formula & case & method & remark & result \\
\hline
adsorbed MoO$_{2}$Cl$_{2}$ on tetragonal MoSi$_{2}$(112) (Si termination, 7.3 O/nm² preadsorbed) & surface cell area 1.24 nm² & rev-vdW-DF2 & the surface itself rearranges; an adsorbed state may be short-lived; it may split as it lands; the layer has a lower arrangement that the search missed; may include a further rebuilding of the surface & minimum adsorbate–surface Mo–Si distance 2.29 Å; nearest-neighbor distance from adsorbate Mo to surface Mo 3.09 Å; minimum adsorbate–surface Cl–Si distance 2.25 Å; minimum adsorbate–surface O–Si distance 1.62 Å; minimum adsorbate–surface O–Mo distance 2.29 Å; longest intra-adsorbate Mo-Cl bond length 2.62 Å \\
MoCl3 adsorbed on Si-terminated Mo3Si(110) & - & rev-vdW-DF2 & - & minimum adsorbate–surface Mo–Si distance 2.44 Å; nearest-neighbor distance from adsorbate Mo to surface Mo 2.64 Å; minimum adsorbate–surface Cl–Mo distance 2.54 Å; minimum adsorbate–surface Cl–Si distance 2.56 Å; longest intra-adsorbate Mo-Cl bond length 2.50 Å \\